DFT results

orthorhombic SrFe2AmO6 in Pmn21, No. 31 was studied in r2SCAN+U, where its minimum iron–oxygen bond distance d_min equals 1.95 Å, its minimum americium–oxygen bond distance d_min equals 2.24 Å and its minimum strontium–oxygen bond distance d_min equals 2.50 Å.

Within r2SCAN meta-GGA, orthorhombic LaRuSn in Pnma, No. 62 is found to have a principal EFG component V_zz at the La site of 5.20 ×10²¹ V/m², an EFG asymmetry parameter η at the La site of 0.00, a magnitude of the La quadrupole coupling constant of 25.9 MHz, a highest ν_NQR(La) of 5.55 MHz, a principal EFG component V_zz at the Ru site of 7.79 ×10²¹ V/m² and an EFG asymmetry parameter η at the Ru site of 0.27.

monoclinic BaGa2Cl8 in P2/c, No. 13 was studied in r2SCAN+rVV10, where its m_e* at 2° from c equals 0.46 m_0, its electron effective mass along [010] equals 0.65 m_0 and its electron eff. mass (2° off the (100) normal) equals 1.2 m_0.

trigonal KTlCaBr6 in P-31c, No. 163 was studied in r2SCAN+rVV10, where its magnitude of the Br quadrupole coupling constant equals 197 MHz and its highest ν_NQR(Br) equals 101 MHz.

orthorhombic TlIn3Br4 in Cmmm, No. 65 was studied in r2SCAN+rVV10, where its mean Bader effective charge Q_B of Tl equals 0.66 e, its mean Bader effective charge Q_B of In equals 0.72 e and its mean Bader effective charge Q_B of Br equals -0.71 e.

Within r2SCAN + spin-orbit coupling, KLi2Sc3S6 in C2/m is found to have a valence-band spin-splitting energy of 0.00 meV, a VB spin-splitting coefficient α of 0.00 eV Å, a CB spin splitting of 0.00 meV and a coefficient α of the linear-in-k spin splitting in the conduction band of 0.00 eV Å.

Zr2NbFe5B2 in P4/mbm was studied in r2SCAN meta-GGA, where its 4d orbital population per Zr atom (occupied states) equals 3.1, its DOS-weighted average of E − E_F over occupied Zr 4d states equals -2.46 eV, its 4d orbital population per Nb atom (occupied states) equals 4.2, its DOS-weighted average of E − E_F over occupied Nb 4d states equals -2.58 eV, its 3d orbital population per Fe atom (occupied states) equals 6.9 and its DOS-weighted average of E − E_F over occupied Fe 3d states equals -1.67 eV.

Within r2SCAN meta-GGA, rhombohedral LiSr3RuO6 in R-3c, No. 167 is found to have a T_N of 72 K, a magnetic transition temperature from mean-field theory (MFT) of 102 K, a Weiss temperature θ_W of -101 K, a magnon energy bandwidth of 18 meV, a maximum magnon velocity of 12 km/s and a minimum magnon velocity v_min of 7.1 km/s.

Rb2CrMoN4 in R3 was studied in r2SCAN meta-GGA, where its net spin moment equals 0.00 Bohr magnetons per atom.

Within r2SCAN+U+rVV10, MnSO3·3H2O in P212121 is found to have a C11 of 104 GPa, a C12 of 25.7 GPa, a C13 of 34.8 GPa, a C22 of 73.3 GPa, a C23 of 33.5 GPa and a C33 of 70.7 GPa.

Within r2SCAN meta-GGA, tetragonal FeIr3Al2 in P4/mmm, No. 123 is found to have a principal EFG component V_zz at the Fe site of -0.75 ×10²¹ V/m², an EFG asymmetry parameter η at the Fe site of 0.00, a principal EFG component V_zz at the Al site of -0.20 ×10²¹ V/m², an EFG asymmetry parameter η at the Al site of 0.00, a magnitude of the Al quadrupole coupling constant of 0.700 MHz and a highest ν_NQR(Al) of 0.210 MHz.

monoclinic La2GeSi2 in C2/m, No. 12 was studied in r2SCAN meta-GGA, where its 5d orbital population per La atom (occupied states) equals 2.2, its DOS-weighted average of E − E_F over occupied La 5d states equals -2.17 eV, its 4f orbital population per La atom (occupied states) equals 0.2, its DOS-weighted average of E − E_F over occupied La 4f states equals -1.56 eV, its 4s orbital population per Ge atom (occupied states) equals 1.3 and its DOS-weighted average of E − E_F over occupied Ge 4s states equals -8.87 eV.

scheelite dysprosium orthovanadate was studied in r2SCAN shifted to the HSE06 gap (remark: 4f levels left out), where its threshold energy for direct absorption of 1 per micrometer equals 4.50 eV, its calculated absorption onset relative to the band gap equals 0.14 eV, its threshold energy for direct absorption of 10 per micrometer equals 4.78 eV, its direct absorption coefficient at 589 nm equals 0.00 per μm and its ideal PCE at 0.5 μm absorber thickness (direct transitions only) equals 0.0 %.

Sr5Rh19P12 in P-62m was studied in r2SCAN meta-GGA, where its volume per atom equals 15.5 A^3/atom.

Within r2SCAN meta-GGA, tetragonal Fe6GaGe in P4/mmm, No. 123 is found to have a shortest Fe–Fe bond length of 2.50 Å, a minimum iron–germanium bond distance d_min of 2.50 Å and a minimum iron–gallium bond distance d_min of 2.52 Å.

Within r2SCAN+rVV10, monoclinic PtIn2Bi2Se2 in C2/m, No. 12 is found to have a DOS-weighted average of E − E_F over occupied Bi 6s states of -10.86 eV, a 6p orbital population per Bi atom (occupied states) of 2.9, a DOS-weighted average of E − E_F over occupied Bi 6p states of -2.80 eV, a 4p orbital population per Se atom (occupied states) of 4.5 and a DOS-weighted average of E − E_F over occupied Se 4p states of -3.13 eV.

Within r2SCAN meta-GGA, monoclinic gadolinium disilicate in C2/m, No. 12 is found to have a K/μ of 2.57, a longitudinal wave speed c_L of 6.29 km/s, a transverse sound velocity of 3.18 km/s, an average elastic wave velocity v_m of 3.57 km/s, a θ_D of 447 K and a κ_ph,min of 1.2 W/m·K.

monoclinic Ag4SF3 in P2/c, No. 13 was studied in r2SCAN meta-GGA, where its N(E_F) equals 0.45 per eV per atom.

Within r2SCAN meta-GGA, hexagonal Pt9Cu3B5 in P-62m, No. 189 is found to have a principal EFG component V_zz at the Cu site of -1.59 ×10²¹ V/m², an EFG asymmetry parameter η at the Cu site of 0.68, a magnitude of the Cu quadrupole coupling constant of 8.45 MHz and a highest ν_NQR(Cu) of 4.54 MHz.

Within r2SCAN meta-GGA, monoclinic Mg2CrTiN4 in P2/m, No. 10 is found to have a N(E_F) of 0.16 per eV per atom.

Within r2SCAN meta-GGA, Ti5Ge2Sb2 in Cmce is found to have a N_3d(E_F) of Ti in states/(eV·Ti atom) of 0.89, a N_4s(E_F) of Ge in states/(eV·Ge atom) of 0.007, a N_4p(E_F) of Ge in states/(eV·Ge atom) of 0.075, a N_5s(E_F) of Sb in states/(eV·Sb atom) of 0.006 and a N_5p(E_F) of Sb in states/(eV·Sb atom) of 0.084.

orthorhombic Ca2CuAg in Amm2, No. 38 was studied in r2SCAN meta-GGA, where its ε′(633 nm) equals -11 and its imaginary part of the dielectric constant at a wavelength of 633 nm equals 12.

V4Mn3Ir in Pmmm was studied in r2SCAN meta-GGA, where its formation energy from the elements equals -0.29 eV atom⁻¹.

cubic KNa4Ag3F12 in Im-3, No. 204 was studied in r2SCAN meta-GGA, where its site-resolved magnetic moment (Ag) equals 0.37 Bohr magnetons and its site-resolved magnetic moment (F) equals 0.07 Bohr magnetons.